Calculated properties

Formula & Symmetry & System & Method & Remark & Relative energy E_rel (reference: I4/mmm structure) [meV/atom] \\
\hline
MgIrLi2 & P4/mmm & - & PBEsol & - & 21.10 \\
CaC2 & P-1 & P-1 configuration 2 prior to optimization & PBEsol+D3 & doubtful: it includes the strain energy of another functional's geometry & 3.67 \\
SnSe & P6_3mc & - & HSE06 & doubtful: it includes the strain energy of another functional's geometry & 94.68 \\
Ag2Cu5 & I4/mmm & Immm starting geometry & EAM (force field) & - & 0.00 \\
NbSn & R-3m & - & r2SCAN+rVV10 & doubtful: it includes the strain energy of another functional's geometry & 152.9 \\
Rh2Al3 & P-3m1 & - & HSE06 & doubtful: it includes the strain energy of another functional's geometry & 58.14 \\
Ni2AgPb & P4/mmm & - & RPA@r2SCAN & doubtful: it includes the strain energy of another functional's geometry & 52.10 \\
CaO2 & Fm-3m & - & HSE12 & doubtful: it includes the strain energy of another functional's geometry & 1368 \\